{"compound": "hexagonal La2O3", "space_group": "P-3m1", "system": "+0.75% uniaxial strain along [1-100]", "method": "PBEsol", "E_strained − E_unstrained [meV atom⁻¹]": 0.242, "uniaxial normal stress (compression negative) [GPa]": 0.675}
{"compound": "AuNiSr4", "space_group": "P4/mmm, #123", "method": "HSE06", "lowest q = 0 optical phonon frequency ν_opt (minus sign if imaginary) [cm^-1]": 11.27}
{"compound": "SrPdH4", "space_group": "Immm", "system": "+4.5% shear strain between [001] and [100]", "method": "HSEsol", "lowest q = 0 optical phonon frequency ν_opt (minus sign if imaginary) [cm^-1]": 108.8}
{"compound": "stannite-type ZnAg2GeS4", "method": "MACE-MPA-0 (machine-learned potential)", "Voigt–Reuss–Hill shear modulus [GPa]": 18.37, "aggregate Young's modulus Y (VRH) [GPa]": 49.72, "elastic stiffness coefficient c11 [GPa]": 66.00, "elastic stiffness coefficient c12 [GPa]": 48.30, "elastic stiffness coefficient c13 [GPa]": 50.43, "elastic stiffness coefficient c33 [GPa]": 84.32}
{"compound": "Cd3MgS2Se2", "space_group": "R3m, #160", "system": "+2% biaxial strain in the (0001) plane, other dimensions held", "method": "mTASK", "calculated smallest direct gap [eV]": 1.631}
{"compound": "GaInS3", "space_group": "Cmc2_1, #36", "system": "-3% uniaxial strain along [100], other dimensions held", "method": "r2SCAN+D3(BJ)", "mean NN distance [angstrom]": 2.315, "distance from sulfur to the closest atom in its first coordination shell [angstrom]": 2.224, "longest S–X distance (X = first-shell neighbor) [angstrom]": 2.646}
{"compound": "BeCd2O3", "space_group": "Imm2", "system": "-0.8% biaxial strain in the (001) plane", "method": "LDA", "calculated VBM–CBM gap [eV]": 0.46}
{"compound": "BiCdO2I", "space_group": "I4mm, #107", "method": "HSE06", "remark": "without LO-TO splitting", "maximum zone-center phonon frequency (no LO-TO splitting) [cm^-1]": 452}
{"compound": "RuHf3CN3", "space_group": "Pm-3m, #221", "method": "HSE06", "E_f [eV atom⁻¹]": -1.16}
{"compound": "NiMoSi", "space_group": "Imma, #74", "method": "PBEsol", "ρ(300 K) [μΩ·cm]": 43.0}
{"compound": "SnPtTa6", "space_group": "Pm-3, #200", "method": "r2SCAN", "E_f [eV atom⁻¹]": -0.21}
{"compound": "AgLiS", "space_group": "F-43m, #216", "method": "PET-OMAD-S (machine-learned potential)", "remark": "without LO-TO splitting", "maximum zone-center phonon frequency (no LO-TO splitting) [cm^-1]": 267}
{"compound": "SnGeSi8C2", "space_group": "Cm, #8", "method": "r2SCAN", "average distance between Ge and its 4 nearest neighbours [angstrom]": 2.336, "average distance between Sn and its 4 nearest neighbours [angstrom]": 2.471}
{"compound": "Ga3GeCN3", "space_group": "Pm, #6", "system": "on the lattice of Ga3SiCN3", "method": "PBEsol", "calculated VBM–CBM gap [eV]": 2.28}
{"compound": "Ti3W2C5", "space_group": "P-6m2, #187", "method": "r2SCAN", "electronic density of states near the Fermi level (within about 0.2 eV) [states/eV per atom]": 0.514, "spin polarization near the Fermi level [%]": 28.14, "maximum spin magnetic moment on a single atom [μ_B]": 0.251}
{"compound": "AuCa2", "space_group": "I4/mmm, #139", "system": "on the lattice of Ca2Rh", "method": "WC+SOC", "average band velocity magnitude at EF [10⁵ m/s]": 4.488}